First-principles data

[scalar-relativistic Hartree-Fock] isolated Zr⁰–Lu⁰ atom pair, lowest state found, referenced to the free atoms (remark: not checked against measurements): interaction energy at a separation of 1.4 Å = 40.64 eV, interaction energy at a separation of 1.5 Å = 27.17 eV, interaction energy at a separation of 1.6 Å = 18.20 eV, interaction energy at a separation of 1.8 Å = 8.294 eV, interaction energy at a separation of 2 Å = 3.845 eV, interaction energy at a separation of 2.2 Å = 1.418 eV
[LAK] CaAg2 (Imma, #74), r2SCAN-relaxed structure, a < b < c: G/A (ballistic) across (001) = 0.479 ×10¹⁵ S/m², G/A (ballistic) across (100) = 0.550 ×10¹⁵ S/m², G/A (ballistic) across (010) = 0.414 ×10¹⁵ S/m², G/A (ballistic) across (110) = 0.545 ×10¹⁵ S/m², G/A (ballistic) across (101) = 0.544 ×10¹⁵ S/m², G/A (ballistic) across (011) = 0.446 ×10¹⁵ S/m²
[hybrid DFT (HSE06)] beta-trisilicon tetranitride (P63/m, #176), Cr(Si) center, total magnetization (μB): 2 for q = 0, 3 for q = -1 (remark: from an extrapolated curve; such barriers missed their lab check, and real ones can be far lower): classical electron capture barrier at charge 0 from the configuration coordinate diagram = 1.68 eV, E_b,p (classical, CC diagram, q = -1 before capture) = 0.89 eV
[RPBE//rev-vdW-DF2] elementary step SiHBr* + * → SiH* + Br* on Mo(321) (remark: not checked against measurements): reaction energy for separately adsorbed reactants and products = -1.19 eV
[DFT (r2SCAN)] InGaZnO4 (amorphous, low density, 5.24 g/cm³), Zn atom (bonded to 4 O; 3.94 Å from the defect) at interstitial H (charge -1; as a hydroxyl; nearest metals Zn at 2.5 Å, Ga at 2.7 Å, In at 2.9 Å, Ga at 3.3 Å and Ga at 3.6 Å) (remark: not checked against measurements; a learned potential made the glass; metals trap two of the electrons, and in HSE06 such forms are almost never as stable as charge +1; includes a lasting rearrangement of the glass; without the cell's charged background, about 0.2 eV higher per unit of positive charge; with the core hole its sign may differ): Zn 1s XPS binding energy shift (initial-state approximation) referenced to the mean of all Zn sites in the defect-free film = 0.28 eV, initial-state ΔBE(Zn 1s) vs. the same atom without the defect = 0.10 eV
[r2SCAN+rVV10] bare (111)-oriented copper surface, N atom (bonded to 3 H, and to Cu of the surface) of intact adsorbed NH3, adsorbate coverage of 1.14 per nm²: minimum bond distance r_min(N–H) = 1.01 Å, longest N–H bond = 1.02 Å, r(N_ads–Cu_surf) = 2.08 Å, vertical position with respect to the top non-H surface atom prior to adsorption = 2.2 Å
[RPBE//r2SCAN+rVV10] InF3(01-12), ligand transfer F* + AlCl(CH3)2 → Cl* + AlF(CH3)2, which hands Cl to a top In atom (originally bonded to 6 F), 1.17 nm² cell (remark: not checked against measurements; other bonds change too): ΔE (separated reactants → separated products) = -0.07 eV, energy of the adsorbed products relative to the separated reactants, before desorption = -1.54 eV, desorption energy (E_des) of the gas-phase product = 1.47 eV
[harmonic transition-state theory on RPBE//rev-vdW-DF2] reaction Pt(MeCp)(CH3)3* → Pt(MeCp)(CH3)2* + CH3* on Si-terminated PtSi(011) (axes b < a < c): 200 °C forward rate constant, log10(k/s⁻¹) = 5.8, 300 °C forward rate constant, log10(k/s⁻¹) = 7.1, 400 °C forward rate constant, log10(k/s⁻¹) = 7.9, base-10 logarithm of the per-site reverse rate constant in s⁻¹ at 300 °C and unit coverages = -10.9, log₁₀ of the surface reaction probability per collision from the gas phase at 300 °C = -12.3